First-principles data

compound  space group  case  theory  remark  result
gas-phase ion-pair formation e⁻ + SnMe(SiH3) → Sn(SiH3)⁺ + CH3⁻ + e⁻  -  -  ωB97M-V//ωB97X-D3(BJ)  not checked against measurements  thermochemical threshold at 0 K 9.34 eV
Pd2Al3  P-3m1  interstitial Pd  DFT (PBEsol)  not checked against measurements  effective E_f of the defect in stoichiometric material at 300 °C 0.48 eV
amorphous mixed oxide of indium, gallium and zinc in the atomic proportions 3:1:1  -  O atom (bonded to 4 In; 3.01 Å from the defect) at an O vacancy (charge 0; the missing O was bonded to 2 In, 1 Ga and 1 Zn; nearest metals In at 1.4 Å, Ga at 1.7 Å, Zn at 2.5 Å, In at 2.5 Å and In at 3.7 Å)  DFT (r2SCAN)  such values missed their lab check; a learned potential made the glass  ¹⁷O quadrupole coupling constant (C_Q) -1.62 MHz; ηQ 0.18
amorphous gallium-zinc oxide (2:1 Ga:Zn)  -  Zn atom (bonded to 4 O at 1.84 to 2.05 Å), quenched, defect-free, sample ID 2  r²SCAN with semicore states  such values missed their lab check; a learned potential made the glass  C_Q (e²qQ/h) of ⁶⁷Zn 32.4 MHz
amorphous InGaZnO4 of low density (4.75 g/cm³)  -  O atom (bonded to 1 In, 1 Ga and 1 Zn at 1.86 to 2.08 Å), defect-free, quenched sample 4  HSE06 on r²SCAN geometries  such values missed their lab check; a learned potential made the glass  ¹⁷O quadrupole coupling constant (C_Q) 5.00 MHz
TiN(111), with a full layer of O in the places of the next N, and H on one O in three  -  reaction O-H* + HfCp2Cl2 → O-Hf(C5H5)Cl2* + CpH (HfCp2Cl2 = dichlorobis(cyclopentadienyl)hafnium), 0.93 nm² cell, gas at 10 Pa  transition-state theory on optB88-vdW//r²SCAN+rVV10  r2SCAN+rVV10 missed its lab check on sticking probabilities; a structure isn't fully relaxed; the path was followed in a higher electronic state; with estimated vibrations  log10 of the net turnover frequency in s⁻¹ at 150 °C, neglecting competing reactions -7.7; log10 of the net turnover frequency in s⁻¹ at 250 °C, neglecting competing reactions -6.7; log10 of the net turnover frequency in s⁻¹ at 350 °C, neglecting competing reactions -6.1; log10 of the net turnover frequency in s⁻¹ at 450 °C, neglecting competing reactions -5.6
Pca2_1 HfO₂ (001) slab in vacuum (6 cation layers)  -  polar axis c, with 1 × (3 O replaced by 2 N) on each face per 26 Å² cell, faces named by its polarization as cut  r²SCAN+rVV10  not checked against measurements; the film left that phase as it relaxed, and what it became depends on the search; rough, as the bare film leaves this phase  ΔE_rxn for the bare film reacting with NH₃ to release H₂O, per 3 O exchanged for 2 N (negative = exothermic) 5.828 eV
yttrium aluminum garnet (YAG)  -  silicon substituting for oxygen (Si(O))  hybrid DFT (HSE06)  -  shortest Si–O bond length, q = 0 1.87 Å; off-center displacement of Si (charge state 0) 0.71 Å; shortest Si–Al bond length, q = -2 2.19 Å; off-center displacement of Si (charge state -2) 0.66 Å